amorphous form of In2O3, In atom (bonded to 6 O; 3.65 Å from the defect) at an O vacancy holding two H (charge 0; as two H on metals; the missing O was bonded to 4 In; nearest metals In at 1.8 Å, In at 2.4 Å, In at 2.5 Å, In at 3.1 Å and In at 3.7 Å)
functional: HSE06 on r²SCAN geometries
remark: such values missed their lab check, which had only other elements; a learned potential made the glass
¹¹⁵In NQCC (C_Q): 283 MHz

amorphous InGaZnO4, In atom (bonded to 6 O at 2.09 to 2.47 Å), defect-free, quenched sample 5
functional: r²SCAN with semicore states
remark: such values missed their lab check, which had only other elements; a learned potential made the glass
¹¹⁵In NQCC (C_Q): 163 MHz

amorphous multicomponent oxide with In, Ga and Zn cations in a mole ratio of 4:2:3, In atom (bonded to 5 O; 3.35 Å from the defect) at an O vacancy holding one H (charge -1; as H on metal; the missing O was bonded to 3 In; nearest metals In at 1.4 Å, In at 2.1 Å, In at 2.3 Å, Zn at 2.9 Å and Zn at 3.3 Å)
functional: LAK on r²SCAN geometries
remark: such values missed their lab check, which had only other elements; a learned potential made the glass; it may ionize in a larger cell; metals trap two of the electrons, and in HSE06 such forms are almost never as stable as charge +1
¹¹⁵In NQCC (C_Q): 127 MHz

amorphous multicomponent oxide with In, Ga and Zn cations in a mole ratio of 3:1:1, In atom (bonded to 6 O; 2.79 Å from the defect) at interstitial H (charge +1; as a hydroxyl; nearest metals In at 2.6 Å, Zn at 2.7 Å, In at 2.7 Å, Ga at 2.7 Å and In at 2.8 Å)
functional: HSE06 on r²SCAN geometries
remark: such values missed their lab check, which had only other elements; a learned potential made the glass
¹¹⁵In NQCC (C_Q): -95 MHz

amorphous multicomponent oxide with In, Ga and Zn cations in a mole ratio of 5:1:6, In atom (bonded to 5 O; 3.66 Å from the defect) at an O vacancy holding two H (charge +2; as one H on metal and a hydroxyl; the missing O was bonded to 3 In; nearest metals In at 2.0 Å, In at 2.3 Å, In at 2.6 Å, In at 2.9 Å and In at 3.3 Å)
functional: r²SCAN
remark: such values missed their lab check, which had only other elements; a learned potential made the glass
¹¹⁵In NQCC (C_Q): -225 MHz
EFG asymmetry parameter η: 0.74

amorphous indium gallium oxide with an atomic In:Ga ratio of 1:2, In atom (bonded to 5 O at 2.04 to 2.19 Å), defect-free, melt-quenched sample 2
functional: r²SCAN with semicore states
remark: such values missed their lab check, which had only other elements; a learned potential made the glass
¹¹⁵In NQCC (C_Q): 349 MHz

amorphous multicomponent oxide with In, Ga and Zn cations in a mole ratio of 4:1:1, In atom (bonded to 4 O; to 5 O without the defect; 2.49 Å from the defect) at an O vacancy (charge +2; the missing O was bonded to 3 In and 1 Ga; nearest metals Ga at 1.6 Å, In at 2.1 Å, In at 2.5 Å, In at 2.8 Å and In at 3.3 Å)
functional: r²SCAN
remark: such values missed their lab check, which had only other elements; a learned potential made the glass
¹¹⁵In NQCC (C_Q): 360 MHz
EFG asymmetry parameter η: 0.30

amorphous indium zinc oxide with an atomic In:Zn ratio of 1:1, In atom (bonded to 6 O at 2.10 to 2.31 Å), defect-free, melt-quenched sample 4
functional: LAK on r²SCAN geometries
remark: such values missed their lab check, which had only other elements; a learned potential made the glass
¹¹⁵In NQCC (C_Q): 253 MHz